| formula | space group | theory | me* [m_0] |
|---|---|---|---|
| ordered Sn0.5Ge0.25Si0.25O2 | I-4 | PBEsol+D3 | 0.20 |